Computed values

Within LDA, monoclinic ordered Mg0.5Hg0.25Zn0.25Te0.75Se0.25 [#6] is found to have a volume of 29.4 Å³/atom.